First-principles data

ordered Ba0.25Sr0.75O [#221], As_O (next to 6 Sr), substitution level 1/16; r²SCAN; cell length a 5.356 Å; ⟨d⟩ from the doped site to its 6 NNs 2.906 Å; volume change per atom 4.858 %
Ag2BiAlS4 [Pmn21]; r²SCAN; cell length a 8.925 Å; b-axis lattice constant 6.719 Å; unit cell dimension c 6.372 Å
Ga2S2Te [I41md], Cl substituting for Te, 1 in 6; r²SCAN; cell length a 7.194 Å; unit cell dimension c 10.17 Å; ⟨d⟩ from the doped site to its 2 NNs 2.367 Å; volume change per atom 0.933 %
Mg2CuGa8 [#65], Sn_Ga (site 2 of 3), substitution level 1/24; r²SCAN; cell length a 5.914 Å; b-axis lattice constant 6.077 Å; unit cell dimension c 10.81 Å; ⟨d⟩ from the doped site to its 12 NNs 3.038 Å; volume change per atom 2.011 %
HfTaNb [#129]; r²SCAN; cell length a 3.327 Å; unit cell dimension c 10.52 Å; density 12.90 g/cc; average nearest-neighbor distance 2.880 Å; mean interatomic distance between tantalum and its 13 nearest neighbouring atoms 3.057 Å
RbKPdBr4 [#47]; r²SCAN; cell length a 4.408 Å; b-axis lattice constant 7.437 Å; unit cell dimension c 7.656 Å
Mn2VPO7 [#8]; HSE06; cell length a 6.730 Å; b-axis lattice constant 8.647 Å; unit cell dimension c 4.747 Å
dhcp iron monohydride, Co_Fe (site 1 of 2), doped with 25% cobalt; r²SCAN; cell length a 2.631 Å; unit cell dimension c 8.856 Å; ⟨d⟩ from the doped site to its 6 NNs 1.793 Å; volume change per atom -2.806 %
Sc5Sn3 [#193], Ge_Sn, doped with 8.33% germanium; r²SCAN; cell length a 8.385 Å; unit cell dimension c 6.081 Å; ⟨d⟩ from the doped site to its 11 NNs 3.085 Å; volume change per atom -1.152 %
Cs5CuAs2 [#166], Rb_Cs (14-fold site), substitution level 1/20; HSE06; cell length a 6.252 Å; unit cell dimension c 28.12 Å; ⟨d⟩ from the doped site to its 14 NNs 4.046 Å; volume change per atom -0.349 %
BiNbO4 (bismuth niobate) [#2], Be_Bi (6-fold site), substitution level 1/4; PBEsol; cell length a 5.359 Å; b-axis lattice constant 7.607 Å; unit cell dimension c 7.859 Å; ⟨d⟩ from the doped site to its 6 NNs 2.296 Å; volume change per atom -2.628 %
CaY2Ag6 [P6/mmm]; r²SCAN; cell length a 8.198 Å; unit cell dimension c 3.440 Å
Zr2TiSn [#123], Ta_Zr, substitution level 1/16; r²SCAN; cell length a 4.285 Å; unit cell dimension c 4.499 Å; ⟨d⟩ from the doped site to its 12 NNs 3.032 Å; volume change per atom -0.968 %
Heusler NbCo2Al [#225], In_Nb, substitution level 1/8; r²SCAN; cell length a 5.934 Å; ⟨d⟩ from the doped site to its 8 NNs 2.630 Å; volume change per atom 0.212 %
VW2Si6 [#139]; r²SCAN; cell length a 3.181 Å; unit cell dimension c 23.36 Å; density 8.248 g/cc; average nearest-neighbor distance 2.549 Å; shortest interatomic distance 2.472 Å
LaPd2Al3 [P6/mmm], In substituting for Al, 16.7% In; r²SCAN; cell length a 5.535 Å; unit cell dimension c 4.303 Å; ⟨d⟩ from the doped site to its 8 NNs 2.795 Å; volume change per atom 3.153 %
VMo7 [#123], Cr_V, substitution level 1/4; r²SCAN; cell length a 4.421 Å; unit cell dimension c 6.254 Å; ⟨d⟩ from the doped site to its 8 NNs 2.685 Å; volume change per atom -0.244 %
Fe11Ni2Co2Pt [#47], dopants far apart; PBEsol; cell length a 5.633 Å; b-axis lattice constant 5.759 Å; unit cell dimension c 5.644 Å; shortest Ni–Ni distance 4.918 Å
Au4InSn2 [#55]; r²SCAN; cell length a 7.647 Å; b-axis lattice constant 10.32 Å; unit cell dimension c 4.044 Å
Nb10Ga6C [#162], Si_Ga, substitution level 1/12; r²SCAN; cell length a 7.734 Å; unit cell dimension c 5.257 Å; ⟨d⟩ from the doped site to its 12 NNs 2.842 Å; volume change per atom -0.393 %
LaNi2O4 [#15], Sr_La, substitution level 1/4; r²SCAN; cell length a 8.223 Å; b-axis lattice constant 9.635 Å; unit cell dimension c 5.847 Å; ⟨d⟩ from the doped site to its 8 NNs 2.589 Å; volume change per atom 0.643 %
CaAuCuGe2 [#119]; r²SCAN; cell length a 4.253 Å; unit cell dimension c 10.42 Å; density 7.854 g/cc; average nearest-neighbor distance 2.642 Å; shortest interatomic distance 2.446 Å
MgCd2ZnTe4 [#6], Sb_Zn, substitution level 1/4; PBEsol; cell length a 7.717 Å; b-axis lattice constant 4.637 Å; unit cell dimension c 7.817 Å; ⟨d⟩ from the doped site to its 4 NNs 2.998 Å; volume change per atom 2.590 %
ZrPdTe4 [#164], Hf_Zr, substitution level 1/4; r²SCAN+rVV10; cell length a 4.005 Å; unit cell dimension c 12.15 Å; ⟨d⟩ from the doped site to its 6 NNs 2.888 Å; volume change per atom 0.120 %
Ga4B4P5TeSb2 [#1], dopants far apart; r²SCAN; cell length a 7.502 Å; b-axis lattice constant 8.376 Å; unit cell dimension c 9.736 Å; shortest Te–Te distance 5.091 Å
fluorite-type vanadium dihydride, W_V, substitution level 1/16; r²SCAN; cell length a 4.202 Å; ⟨d⟩ from the doped site to its 8 NNs 1.864 Å; volume change per atom 1.074 %
A15 niobium-germanium, Sc_Ge, doped with 25% scandium; r²SCAN; cell length a 5.191 Å; ⟨d⟩ from the doped site to its 12 NNs 2.963 Å; volume change per atom 2.534 %
Zn2TiO4 [P4322], Se substituting for O (next to 1 Ti and 3 Zn), 1 in 16; HSE06; cell length a 6.148 Å; unit cell dimension c 8.468 Å; ⟨d⟩ from the doped site to its 4 NNs 2.398 Å; volume change per atom 5.635 %
ordered InAs0.5Sb0.5 [#1]; r²SCAN; cell length a 4.471 Å; b-axis lattice constant 7.757 Å; unit cell dimension c 7.772 Å
Ni3Al2 [#43]; r²SCAN; cell length a 8.424 Å; b-axis lattice constant 11.91 Å; unit cell dimension c 4.601 Å; density 6.619 g/cc; average nearest-neighbor distance 2.417 Å; shortest interatomic distance 2.388 Å
Ti3MoGa2 [#123], Al_Ga, substitution level 1/8; r²SCAN; cell length a 3.220 Å; unit cell dimension c 9.127 Å; ⟨d⟩ from the doped site to its 14 NNs 2.942 Å; volume change per atom 0.260 %
1T-silicon ditelluride [#164], Au_Si, doped with 11.1% gold; rVV10; cell length a 3.863 Å; unit cell dimension c 6.629 Å; ⟨d⟩ from the doped site to its 6 NNs 2.821 Å; volume change per atom -0.334 %